Crystal, Symmetry, Functional, Interband ε2 (3 eV), Interband ε2 (5 eV)
Ag2Zn2Al3, P21/c, r²SCAN, 10, 2.7